Simulation summary

rhombohedral La$_{2}$Pd$_{6}$As (space group R$\bar{3}$m, No. 166) by r2SCAN meta-GGA -> unscreened Drude plasma energy 3.50 eV, lowest of the three principal unscreened plasma energies 3.18 eV, lowest plasmon energy ħω_pl 10.64 eV, fraction of incident sunlight absorbed by an opaque specimen 48 %, daylight transmittance of a 10 nm film 26 %, spectral width of the indefinite-permittivity range 0.00 eV
monoclinic LiCeAgSe$_{3}$ (space group P2$_{1}$/m, No. 11) by r2SCAN shifted to the HSE06 gap -> calculated blueshift of the absorption onset from the bandgap 0.03 eV, threshold energy for direct absorption of 10 per micrometer 1.26 eV, direct absorption coefficient at 589 nm 43 per μm, ideal PCE at 0.5 μm absorber thickness (direct transitions only) 25.4 %